* aqueous [Au(C3H4N2)2(H2O)2]³⁺ ion, square planar, singlet, ligand bound by 2 ring N, protonated at ring N ×2; ligand, in any protonation state: imidazole: ωB97M-V/SMD//B3LYP-D4 with no outer waters Au–N(ring) WBI 0.53, Wiberg bond index for Au–O(aqua) 0.30